Q: What does r2SCAN meta-GGA give for gold diffusion by exchange with a vacancy in cubic ZrC (zirconium carbide) (Fm3̄m, #225) (at a C lattice site with a paired C vacancy, rich limits bounded by the pure elements or by spontaneously forming vacancies, no competing compounds included) (remark: this method missed its lab check; diffusion in real samples may be far faster)?
A: The activation energy of diffusion with equilibrium vacancies, Zr-rich is 3.42 eV and the activation energy of diffusion with equilibrium vacancies, C-rich is 4.57 eV.

Task: estimate the HSE06 hybrid DFT result for the H-decorated N vacancy close to the interface of Si₃N₄ on Si(001) (within non-crystalline Si₃N₄, 2.1 Å from interface no. 1) (remark: one site in one model; the passivant doesn't stay bonded at the defect; the defect moves or rebonds away from this site).
Answer: total spin magnetic moment (q = +2) 0.00 μB, nearest-neighbor distance of the H atom, to N, charge state +2 1.025 Å and IAO-based partial atomic charge on H at total charge +2 0.35 e

Q: What does r2SCAN+rVV10 give for one N2 molecule in LaAlO₃ (amorphous) (at one supercell's bottleneck, with a closest N–O contact of 2.56 Å and its centre 1.44 Å from the nearest atom of the empty host) (remark: not checked against measurements; a learned potential made the glass; bonds of the glass change; what the saddle joins is unconfirmed; the barrier is only a lower bound for its path; a lower path may be missing; counted from a lower form of the glass; the top is approximate, as no saddle converged)?
A: The diffusion barrier (highest point on the lowest-barrier path through the glass, relative to the lowest-energy site) is 2.41 eV.

Q: What does LAK on r2SCAN geometries give for an O atom (bonded to 1 In, 1 Ga and 1 Zn; to 1 In, 1 Ga and 2 Zn without the defect; 3.27 Å from the defect) at an O vacancy holding one H (charge +1; as H on metal; the missing O was bonded to 1 In, 1 Ga and 2 Zn; nearest metals Ga at 1.8 Å, Zn at 2.2 Å, In at 2.5 Å, Zn at 2.9 Å and Ga at 3.2 Å) in amorphous In-Ga-Zn oxide (In:Ga:Zn = 1:1:2) (remark: such values missed their lab check; a learned potential made the glass)?
A: The ¹⁷O quadrupole coupling C_Q (eQV_zz/h) is 5.00 MHz.

Q: What does HSE06 hybrid DFT give for an O vacancy with added NH near the interface of amorphous La₂O₃ on amorphous SiO₂ (within non-crystalline La₂O₃, 1.8 Å from interface no. 1) (remark: one site in one model; the passivant doesn't stay bonded at the defect; includes a wider rearrangement of the stack; an unsure charge correction; this method missed its lab check)?
A: The +6/+4 CTL referenced to the VBM of amorphous La₂O₃ is 1.98 eV and the +4/0 CTL referenced to the VBM of amorphous La₂O₃ is 2.30 eV.

Q: What does transition-state theory with Eckart tunneling on ωB97M-V//ωB97X-D3(BJ) give for the protonolysis reaction Al(CH₃)₂Cl + HN(CH₃)₂ → Al(N(CH₃)₂)(CH₃)Cl + CH₄ in the gas phase (remark: this method missed its lab check on rates)?
A: The log₁₀ of the rate coefficient in cm³ molecule⁻¹ s⁻¹ at 100 °C in the high-pressure limit is -16.4, the log₁₀ of the rate coefficient in cm³ molecule⁻¹ s⁻¹ at 200 °C in the high-pressure limit is -16.1, the log₁₀ of the rate coefficient in cm³ molecule⁻¹ s⁻¹ at 300 °C in the high-pressure limit is -15.8 and the log₁₀ of the rate coefficient in cm³ molecule⁻¹ s⁻¹ at 400 °C in the high-pressure limit is -15.6.

Q: What does HSE06 hybrid DFT give for the Sr_{Hf}–N_{O} pair in ferroelectric orthorhombic hafnium oxide (ground-state structure at each charge state q) (remark: the supercell may bias an open shell's anisotropy; not checked against measurements)?
A: The ΔE^f (q = 0, hydrostatic, ΔV/V0 = -1.5%) is 341 meV, the ΔE^f (q = 0, hydrostatic, ΔV/V0 = +1.5%) is -336 meV, the ΔE_form (-2% biaxial strain, (001) plane, q = 0) is 456 meV, the ΔE_form (+2% biaxial strain, (001) plane, q = 0) is -469 meV, the ΔEf (q = 0) at -1% strain under uniaxial stress along [100] is 95 meV and the ΔEf (q = 0) at +1% strain under uniaxial stress along [100] is -95 meV.

Task: estimate the HSE06+D3(BJ)//r2SCAN+rVV10 result for a lone Bi ad-atom directly on MgO(100), with no layer in between (remark: the same calculation in r2SCAN+rVV10 missed its lab check on metal adatoms).
Answer: E_ads (vs. isolated atom, negative = bound) -0.689 eV

Task: estimate the ωB97M-V/C-PCM//B3LYP-D4 result for low-k OSG Si-C scission by 2 HF (aqueous, cluster model Si(OH)F₂-CH₃) (associative reaction path, 1 M etchant as a preformed complex, 3 added explicit waters) (remark: this method missed its lab check; a structure keeps a stray imaginary mode).
Answer: Gibbs energy of the first transition state relative to the separated reactants (2 Si-F bonds form and 3 H transfers, 25 °C) 158.0 kJ/mol

Q: What does rev-vdW-DF2 give for the band of the Si-O stretch of OH bonded to Si (the 3rd highest in wavenumber of 3 such; one mode per cell) at the reacting site after the step O-H* + Si(nPr)(OMe)3 → O-Si(OMe)3* + C3H8 on α-cristobalite SiO2(101) with 4.9 single silanols per nm² (1.6 nm² cell) (remark: such values missed their lab check in r2SCAN+rVV10; the product may have lower forms)?
A: The ν̃_harm is 879 1/cm.

Task: estimate the r2SCAN meta-GGA result for polar orthorhombic (Pca21) HfO2 with La on 6.25% of the cation sites and compensating vacancies on 1.56% of the O sites ((001) film at -3% biaxial strain, one quasi-random Hf30La2O63 cell, uniform polarization reversal with the polar and spacer layers swapping roles) (remark: not checked against measurements).
Answer: polarisation switching barrier 87.8 meV per formula unit, total energy change on polarization reversal with the dopant configuration frozen 46.0 meV per formula unit and ferroelectric polarization Ps along c, half of the total reversal 2P_s 57.4 μC/cm2

Q: What does HISS give for Si on Y's site in cubic Y2O3 (Ia-3) (on the Y site with 6 O neighbours at a mean 2.28 Å, net spin 1 μB at charge 0 and 0 μB at charge -1, in a metastable form at charge 0) (remark: it has rearranged away from the named sites; one charge is never the lowest (negative U); the host also self-traps holes; such values missed their lab check)?
A: The photon energy of vertical emission on hole capture at charge -1, if radiative is 2.89 eV and the vertical photoionization energy for hole emission from charge state 0 is 6.02 eV.

Task: estimate the HSE06 hybrid DFT result for the Va_{O}–Mg_{Al} pair in theta-alumina (charge 0, spin 1/2, on the O site with 3 Al at a mean 1.83 Å and the Al site with 6 O at a mean 1.93 Å, about C1 symmetry, nucleus: O with 4 Al at 1.78 to 1.99 Å, 1.78 Å from the atom with the most spin) (remark: this charge is never the stable one).
Answer: ¹⁷O hyperfine coupling (Axx + Ayy + Azz)/3 -18.1 MHz, ¹⁷O dipolar hyperfine coupling T (A∥ = a_iso + 2T) -3.45 MHz, CQ(¹⁷O) -1.13 MHz, η 0.18, net spin within the atom's Voronoi cell 0.020 electrons and site-projected net spin of s character (PAW sphere) 0.002 electrons

Task: estimate the r2SCAN meta-GGA result for Al substituting for Ru at the Σ9 (221)[1-10] symmetric tilt grain boundary in CsCl-type RuAl (1.25 solute atoms per nm²) (remark: not checked against measurements).
Answer: segregation energy from the same sort of site in bulk RuAl (negative if bound) at the most stable site -0.70 eV

Q: What does r2SCAN+rVV10 give for one Ar atom in amorphous Si₄₄O₆₆ (SiOₓ, x = 1.5) (at one cell's bottleneck, in a ring of 6 Si and 6 O atoms, centred 1.95 Å from the nearest atom of the undisturbed glass, closest contact Ar to O 2.48 Å, at the transition state) (remark: the glass is a bond-switching model)?
A: The QTAIM charge of Ar is -0.01 e, the maximum atomic displacement of the glass is 0.57 Å and the ΔE_strain of the amorphous host is 0.83 eV.

Task: estimate the r2SCAN+rVV10 result for atomic N adsorbed on GaN(0001), with H on three in four of the top Ga atoms (coverage 0.95 per nm², reacted: NH2 (with H2 from the surface, on Ga)) (remark: not checked against measurements; the slab has an unscreened polarization field; other products may be lower).
Answer: adsorption energy with surface reaction, referenced to the gas-phase molecule (exothermic negative) -4.89 eV

Task: estimate the PBEsol on HSE06 geometries result for Zn on In's site next to Zn on In's site in bixbyite In2O3 (Ia-3) (charge -1, spin 1/2, on the In site with 6 O at a mean 2.18 Å and the In site with 6 O at a mean 2.19 Å, about C1 symmetry, nucleus: O with 1 Zn at 2.07 Å and 2 In at 2.25 Å, with the most spin) (remark: this charge is never the stable one).
Answer: ¹⁷O hyperfine coupling (Axx + Ayy + Azz)/3 -21.2 MHz, ¹⁷O dipolar hyperfine coupling T (A∥ = a_iso + 2T) -72.7 MHz, CQ(¹⁷O) -8.28 MHz and net spin within the atom's Voronoi cell 0.491 electrons

Q: What does r2SCAN + one-dimensional multiphonon theory with HSE06 coupling give for the Ti_{Si}–C_{Si} pair in β-silicon nitride (total magnetic moment 0 μB for q = 0 and 1 μB for q = -1, metastable configuration at q = -1) (remark: such values missed their lab check badly, and real capture can be far faster)?
A: The electron trapping cross-section at 300 K, direct multiphonon mechanism, trap charge 0 before capture is 8.3e-18 cm².

Q: What does HSE06 on r2SCAN geometries give for a Ga atom (bonded to 5 O; 2.38 Å from the defect) at interstitial H (charge +1; as a hydroxyl; nearest metals Ga at 2.4 Å, Ga at 2.4 Å, Ga at 2.8 Å, Ga at 3.0 Å and Ga at 3.3 Å) in a-Ga₂O₃ (remark: such values missed their lab check; a learned potential made the glass)?
A: The ⁷¹Ga QCC (C_Q) is -23.0 MHz.

Task: estimate the r2SCAN meta-GGA result for iron diffusion by exchange with a vacancy in tetragonal TiTaN₂ (I4₁/amd, #141) (ordered alloy, substitutional on the N site, paired with a N vacancy).
Answer: QB(Fe, TS) from Bader charge analysis -1.11 e, transition-state iron magnetic moment 0 μB, transition-state relaxation volume 12.4 Å^3, minimum Fe-N distance at the transition state 1.83 Å, minimum Fe-Ti distance at the transition state 2.16 Å and minimum Fe-Ta distance at the transition state 2.24 Å

Q: What does HSE06 hybrid DFT give for an O-vacancy defect close to the Al₂O₃ (amorphous)/ZnO(112̄0) heterointerface (at a depth of 1.7 Å in amorphous Al₂O₃ from interface 1, 3-fold coordinated by Al) (remark: one site in one model; this method missed its lab check)?
A: The a_iso (27Al, atom with the most spin, q = +1) is 656.2 MHz.

Task: estimate the RPBE result for an isolated Cu adatom at the B-type step (triangular microfacet) on Ag(111) (remark: the same calculation in r2SCAN+rVV10 missed its lab check on barriers).
Answer: diffusion barrier for hops on the terrace above the step 0.070 eV, diffusion barrier for hopping along the lower step edge 0.240 eV, step-down diffusion barrier via the hopping mechanism, relative to the upper-edge site 0.315 eV, ESB for a descending hop (descent transition state relative to terrace transition state) 0.225 eV, exchange barrier for interlayer transport down the step, measured from the upper-edge site 0.123 eV and Ehrlich–Schwöbel barrier via atomic exchange (saddle-point energy at the step minus that on the terrace) 0.033 eV

Q: What does r2SCAN+rVV10 give for an N atom (in NH2; bonded to 2 H, and to 2 Cu of the surface; one of 2 alike) of the adsorbed product of the step N2H4 → NH2* + NH2* (N2H4 dissociates at its N-N bond) on Cu(111) (clean surface) (surface coverage 1.14 nm⁻²) (remark: the product may have lower forms)?
A: The d_N-H is 1.02 Å, the length of the N-Cu bond to the substrate is 1.96 Å and the vertical offset Δz from the highest non-H atom of the pre-adsorption surface is 1.6 Å.

Task: estimate the r2SCAN+rVV10 result for a free-standing (101) slab of tetragonal (P42/nmc) ZrO₂ with 6 cation layers (indexed with a = 3.6 Å, b = 3.6 Å, c = 5.2 Å, no adsorbates, Lu-doped in the first cation layer, 2 Lu on Zr sites and 1 O vacancy per 45 Å² cell) (remark: not checked against measurements).
Answer: average bond-vector change from doping in cation layer 1, counting from the doped side 0.47 Å, average bond-vector change from doping in cation layer 2, counting from the doped side 0.23 Å, average bond-vector change from doping in cation layer 3, counting from the doped side 0.06 Å, average bond-vector change from doping in cation layer 4, counting from the doped side 0.02 Å, average bond-vector change from doping in cation layer 5, counting from the doped side 0.02 Å and average bond-vector change from doping in cation layer 6, counting from the doped side 0.05 Å

Task: estimate the HSE06 on r2SCAN geometries result for an O atom (bonded to 2 Ga and 1 Zn; 3.91 Å from the defect) at an O vacancy with one H 3.9 Å away (charge -1; as H on metal; the missing O was bonded to 1 Ga and 3 Zn; the metals nearest to the vacant site are Ga at 1.6 Å, Zn at 1.6 Å, Ga at 2.0 Å, Ga at 3.2 Å and Ga at 3.3 Å) in amorphous In-Ga-Zn oxide (In:Ga:Zn = 1:3:2) (remark: such values missed their lab check; a learned potential made the glass; it may ionize in a larger cell; metals trap two of the electrons, and in HSE06 such forms are almost never as stable as charge +1).
Answer: ¹⁷O quadrupole coupling C_Q (eQV_zz/h) 6.12 MHz

Task: estimate the HSE06 hybrid DFT result for H_i point defect near the interface of a-Y₂O₃ on a-SiO₂ (3.7 Å from interface 1 in a-Y₂O₃, bonded to 1 O for q = +1 and to 3 Y for q = -1) (remark: one site in one model; its depth differs with its charge).
Answer: total spin magnetic moment (q = -1) 0.00 μB, nearest-neighbor distance of the H atom, to Y, charge state -1 2.235 Å and IAO-based partial atomic charge on H at total charge -1 -0.33 e

Q: What does HISS + transition-state theory with r2SCAN prefactors give for interstitial O in amorphous In-Zn oxide (In:Zn = 2:1) (mean over sites) (remark: a learned potential made the glass; not checked against measurements; it may sooner change its charge at most sites; a lower hop is often missed)?
A: The log10 of the lowest-barrier rate, s⁻¹, for relocating the O-O bond onto another O pair, charge state 0, T = 100 °C is -10.7, the log10 of the lowest-barrier rate, s⁻¹, for relocating the O-O bond onto another O pair, charge state 0, T = 250 °C is -3.8 and the log10 of the lowest-barrier rate, s⁻¹, for relocating the O-O bond onto another O pair, charge state 0, T = 400 °C is 0.1.

Q: What does LC-ωPBE-D3(BJ)/SMD//B3LYP-D4 give for rupture of the silicon–oxygen bond of the low-k organosilicate model compound Si(CH₃)F₂-OSiH₃ by the OH⁻ anion in an aqueous medium (3 additional explicit water molecules, 1 M etchant, associative mechanism) (remark: this method missed its lab check)?
A: The overall free-energy barrier ΔG‡ (25 °C, largest climb from the reactants or any earlier minimum) is 53.8 kJ/mol and the log10 of the reaction rate per bond in 1/s from the Eyring equation at 25 °C with 1 M etchant is 3.4.

Task: estimate the HSE06 hybrid DFT result for a near-interface O_i at the GaN(0001)/Al₂O₃ interface (3.8 Å deep in amorphous Al₂O₃, from the Ga-face GaN(0001) interface (no. 1), bonded to 2 Al and 1 O (charge 0) or to 3 Al (charge -2)) (remark: one site in one model; this method missed its lab check).
Answer: spacing of the (q/q−1) and (q+1/q) charge transition levels, U_eff = ε(q/q−1) − ε(q+1/q), at q = -1 -0.66 eV

Task: estimate the r2SCAN+rVV10 result for a lone Si ad-atom directly on TiC(100), with no layer in between (remark: this method missed its lab check on barriers).
Answer: lowest-barrier direction's hop activation energy 0.252 eV

Task: estimate the DD-r2SCAN result for the C_{O} defect in HfZrO₄ (HZO) (Pc, #7) (at an O site coordinated by 2 Hf and 2 Zr (mean distance 2.19 Å), magnetic moment 1 μB in charge state +5 and 0 μB in charge state +4) (remark: it has rearranged away from the named sites; one charge is never the lowest (negative U); an unsure charge correction; a lower structure may be missing; the host also self-traps holes; such barriers missed their lab check, and real ones can be far lower).
Answer: classical hole-capture energy barrier from the crossing of the configuration-coordinate curves, initial charge +4 0.06 eV and nonradiative hole capture barrier in the Marcus approximation, charge state +4 before capture 0.04 eV

Task: estimate the r2SCAN+rVV10 result for wurtzite-type AlN containing Hf at 6.25% of cation sites and charge-balancing cation vacancies at 2.08% of cation sites ((0001) film, εxx = εyy = +3%, single SQS cell (Al₄₄Hf₃N₄₈), lowest unconstrained switching pathway found, 48 f.u. switched).
Answer: volume per cation at the transition state 22.20 Å^3, transition-state c/a ratio 1.518 and calculated VBM–CBM gap (at the transition state) 3.0 eV